| formula | space group | case | theory | remark | result | experiment |
|---|---|---|---|---|---|---|
| trigonal Nb2HfCN2 | P-3m1 | (10-10) surface, film 10.9 angstroms in thickness | vdW-DF-C09 | doubtful: it includes the strain energy of another functional's geometry | surface energy σ 2.93 J/m2 | - |
| hcp copper | - | (0001) surface, film 4.1 angstroms in thickness | r²SCAN | doubtful | WF 4.87 eV | Cu (fcc, Fm-3m): work function 4.65 eV (polycrystal, photoelectric) |
| orthorhombic Nb2Ta | Fmmm | (001) surface, film 7.0 angstroms in thickness | PET-OMat-S (machine-learned potential) | - | surface energy σ 1.97 J/m2 | - |
| trigonal Cd3SSeTe | P3m1 | - | GGA-PBEsol | doubtful | shear modulus (VRH average) 9.93 GPa; modulus of elasticity (Hill average) 27.91 GPa; elastic stiffness coefficient c11 62.12 GPa; elastic stiffness coefficient c12 48.45 GPa; elastic stiffness coefficient c13 36.41 GPa; elastic stiffness coefficient c33 77.72 GPa | - |
| monoclinic Sn2Si5C5 | Cm | - | r²SCAN | - | near-Fermi-level density of states (DOS, window half-width ≈ 0.4 eV) 0.175 states/eV per atom | - |
| hexagonal hafnium ditelluride | P6_3mc | sheet, 3-layer | vdW-DF-C09 | - | near-Fermi-level density of states (DOS, window half-width ≈ 0.2 eV) 0.278 states/eV per atom | - |
| rhombohedral GaBAs2 | R3m | neutral arsenic antisite on the gallium site, 28-atom supercell | GGA-PBE | - | mean outward displacement of first-shell atoms from the defect site 0.108 Å; maximum displacement of a host atom from its unrelaxed position 0.260 Å | - |
| triclinic gallia | P-1 | neutral interstitial hydrogen, 30-atom cell, Ga-rich growth conditions | PW91 | doubtful: it includes the strain energy of another functional's geometry | ΔEf 1.05 eV | - |
| rhombohedral Sc4YN5 | R-3m | carbon-for-nitrogen substitution (site 2 of 3), 1 of 15 replaced | GGA-PBEsol | - | energy of substitution 4.11 eV | - |
| tetragonal nonacobalt octasulfide | I4/mmm | gallium-for-cobalt substitution (6-fold site), 1 of 18 replaced | GGA-PBEsol | - | energy of substitution 2.02 eV | - |
| anatase (titania) | - | neutral vacant oxygen site, 30-atom supercell | HSEsol | doubtful: the moment doesn't fit the electron count, so bands are partly filled on this k-mesh | calculated largest gap near EF 3.352 eV; calculated energy gap between occupied and unoccupied states 0.000 eV; total spin magnetic moment of the cell 1.75 μB; largest atomic spin magnetic moment 0.156 μB | undoped TiO2 (anatase, I41/amd): band gap 3.2 eV (bulk value) |
| ordered MgBr0.5Cl1.5 | - | sheet | HSE06@PBE | doubtful | ionisation energy 7.49 eV | - |
| LiBeAs | P4/nmm | (100) surface, 7.5 Å film | GGA-PBE | - | electron affinity (EA) 2.82 eV | - |
| Ni2Pt6GeSi3 | Pm | - | DFT-LDA | - | V/N 13.9 Å3/atom | - |
| rhombohedral TaTiCN | R3m | (11-20) surface, film 9.2 angstroms in thickness | r²SCAN | - | surface energy σ 3.10 J/m2 | - |
| Hf3ZrSeS7 | - | sheet | GGA-PBE | - | hole effective mass mh* harmonically averaged over directions 0.246 mₑ; mixing energy relative to isostructural Hf3ZrS8 and Hf3ZrSe8 sheets 0.540 meV atom⁻¹ | - |
| monoclinic Nb4Ta2N3 | C2/m | - | GGA-PBEsol | - | Nb–neighbour distance averaged over the 3 closest atoms 2.151 Å; Ta–neighbour distance averaged over the 3 closest atoms 2.139 Å | - |
| monoclinic ordered ZnS0.5Se0.5 | Cm | (010) surface, film 7.8 angstroms in thickness | DFT-LDA | doubtful: it includes the strain energy of another functional's geometry | surface energy σ 0.59 J/m2 | - |
| orthorhombic silver(I) selenide | Cmcm | (100) surface, film 9.2 angstroms in thickness | GGA-PBE | doubtful: it includes the strain energy of another functional's geometry | surface energy σ 0.13 J/m2 | - |
| cubic ordered Al0.25Ga0.75N | P-43m | - | HSE06@PBE | - | calculated energy band gap 3.40 eV | Al0.25Ga0.75N (alloy, amorphous): optical gap 4.1 eV (film, from transmission cutoff near 300 nm, UV-visible transmission) |
| monoclinic SnNbSe2Te2 | P2/m | sheet, layer number N = 1 | rev-vdW-DF2 | - | ΔHf -0.28 eV per atom | - |
| cubic manganese metal | Fm-3m | (001) surface, film 7.0 angstroms in thickness | GGA-PBE | doubtful | mean nearest-neighbor separation 2.415 Å; separation of the film's two opposite outermost atomic planes 5.098 Å; minimum nearest-neighbour distance 2.415 Å | - |
| Sn2Si3C4Ge | Cm | neutral Kr interstitial, 30-atom cell, from the pure elements | AM05 | doubtful: it includes the strain energy of another functional's geometry | ΔEf 5.52 eV | - |
| monoclinic ordered AlP0.375As0.625 | Pm | neutral aluminum antisite on the arsenic site (site 3 of 5), 32-atom supercell | r²SCAN | - | calculated largest gap near EF 0.245 eV; calculated energy gap between occupied and unoccupied states 0.000 eV | - |